## orthorhombic PdSe2
r2SCAN+rVV10 results
shear modulus: 22.5 GPa
Young's modulus: 58.0 GPa
Poisson ratio: 0.29
density: 6.69 g/cm³
hydrostatic bulk modulus: 30.8 GPa
universal anisotropy index: 8.7
measured: density 6.77 g/cm³ (distorted pyrite-type orthorhombic)

## PtAu6In [Amm2]
r²SCAN results
shear modulus: 24.3 GPa
Young's modulus: 69.1 GPa
Poisson ratio: 0.42
density: 17.6 g/cm³
hydrostatic bulk modulus: 152 GPa
universal anisotropy index: 0.69

## GdNiO2 [C2/m]
r2SCAN+U results
shear modulus: 24.7 GPa
Young's modulus: 69.2 GPa
Poisson ratio: 0.40
density: 6.41 g/cm³
hydrostatic bulk modulus: 115 GPa
universal anisotropy index: 12

## RaCl2 [Fm-3m]
r2SCAN+rVV10 results
shear modulus: 12.0 GPa
Young's modulus: 32.0 GPa
Poisson ratio: 0.33
density: 4.72 g/cm³
hydrostatic bulk modulus: 32.1 GPa
universal anisotropy index: 0.10
measured: RaCl2 (monoclinic): density 4910 kg/m³ (298 K)